{"formula": "one bromine atom incorporated on the silicon sublattice of NiSi at 4.9 Å below the Ni/Si-terminated (111) face", "case": "b < a < c setting", "xc": "BEEF-vdW on rescaled rev-vdW-DF2 geometries", "remark": "the same calculation in rev-vdW-DF2 missed its lab check on pure metals", "substitution energy of Br for Si (Br referenced to gas-phase HBr minus ½ H2, Si to solid Si) [eV]": 3.27}
{"formula": "Ru in place of one Si atom 4.5 Å below the Si-terminated CoSi2(111) surface", "xc": "r2SCAN+rVV10 on rescaled rev-vdW-DF2 geometries", "remark": "the same calculation in rev-vdW-DF2 missed its lab check on pure metals; the thin clean slab is slightly more stable with its upper planes slid", "substitution energy E_sub (Ru on the Si site, elemental solid reference states) [eV]": 0.42, "segregation energy E_seg with respect to the same type of site at a depth of 6.1 Å (negative if this site is favoured) [eV]": -0.01}
{"formula": "Ti in place of one Cu atom 1.0 Å below the Al-terminated θ-CuAl2(001) surface", "xc": "rev-vdW-DF2", "remark": "this method missed its lab check on pure metals", "substitution energy E_sub (Ti on the Cu site, elemental solid reference states) [eV]": 0.64, "segregation energy E_seg with respect to the same type of site at a depth of 3.5 Å (negative if this site is favoured) [eV]": -0.56}
{"formula": "substitutional sodium on an tantalum site in a-Ta2N", "case": "sample mean, one value per site", "xc": "DFT (r2SCAN)", "remark": "not checked against measurements; a learned potential made the glass", "E_sub (vs. bulk Na and bulk Ta) [eV]": 1.85}
{"formula": "Ta substituting for one Mo atom at a depth of 2.4 Å in Si-terminated hexagonal MoSi2(10-11)", "xc": "RPBE on rescaled rev-vdW-DF2 geometries", "remark": "the same calculation in rev-vdW-DF2 missed its lab check on pure metals", "substitution energy E_sub (Ta on the Mo site, elemental solid reference states) [eV]": 0.32, "segregation energy E_seg with respect to the same type of site at a depth of 4.6 Å (negative if this site is favoured) [eV]": 0.21}
{"formula": "Hf in place of one Si atom 1.9 Å below the Si-terminated TaSi2(10-12) surface", "xc": "BEEF-vdW on rescaled rev-vdW-DF2 geometries", "remark": "the same calculation in rev-vdW-DF2 missed its lab check on pure metals", "substitution energy E_sub (Hf on the Si site, elemental solid reference states) [eV]": 1.82, "segregation energy E_seg with respect to the same type of site at a depth of 4.2 Å (negative if this site is favoured) [eV]": 0.20}
{"formula": "single substitutional S impurity in the surface plane of Nb(110)", "case": "S moves off-site on relaxation", "xc": "rev-vdW-DF2", "remark": "this method missed its lab check on pure metals", "E_f(S_Nb) referenced to H2S(g) − H2(g) and solid Nb [eV]": -2.04, "segregation energy E_seg with respect to the same type of site at a depth of 4.6 Å (negative if this site is favoured) [eV]": -1.37}
{"formula": "P-doped W(100) (one substitutional dopant, site 4.6 Å below the surface)", "xc": "BEEF-vdW on rescaled rev-vdW-DF2 geometries", "remark": "the same calculation in rev-vdW-DF2 missed its lab check on pure metals", "reaction energy of P-for-W substitution by PH3 gas, with 3/2 H2(g) and solid W as by-products [eV]": 1.69}
{"formula": "Ti-doped Mo(110) (one substitutional dopant, site 4.4 Å below the surface)", "xc": "r2SCAN+rVV10 on rescaled rev-vdW-DF2 geometries", "remark": "the same calculation in rev-vdW-DF2 missed its lab check on pure metals", "substitution energy E_sub (Ti on the Mo site, elemental solid reference states) [eV]": -0.93}
{"formula": "Pt in place of one Rh atom 3.3 Å below the Si-terminated MnP-type RhSi(011) surface", "case": "axes b < a < c", "xc": "r2SCAN+rVV10 on rescaled rev-vdW-DF2 geometries", "remark": "the same calculation in rev-vdW-DF2 missed its lab check on pure metals", "substitution energy E_sub (Pt on the Rh site, elemental solid reference states) [eV]": 0.11}
{"formula": "Ta on Ru's site in amorphous Ru50Ta50", "case": "mean over sites", "xc": "DFT (r2SCAN)", "remark": "not checked against measurements; a learned potential made the glass; only 2 sites gave a value", "E_sub (vs. bulk Ta and bulk Ru) [eV]": 0.47}
{"formula": "single substitutional S impurity in the surface plane of Rh(110)", "xc": "r2SCAN+rVV10 on rescaled rev-vdW-DF2 geometries", "remark": "the same calculation in rev-vdW-DF2 missed its lab check on pure metals", "E_f(S_Rh) referenced to H2S(g) − H2(g) and solid Rh [eV]": -1.68, "segregation energy E_seg with respect to the same type of site at a depth of 5.2 Å (negative if this site is favoured) [eV]": -2.62}